When a complex of one sulfur vacancy and 2 hydrogen atoms near the interface of amorphous HfO2 on single-layer MoS2 (located in the single layer of MoS2, 1.5 Å off interface #1) is calculated with HSE06+D3(BJ) (remark: one site in one model; the passivant doesn't stay bonded at the defect; a broken-symmetry spin state; its depth differs with its charge; this method missed its lab check), the isotropic Mo-95 hyperfine coupling of the atom with the most spin (charge state +1) is 41.2 MHz.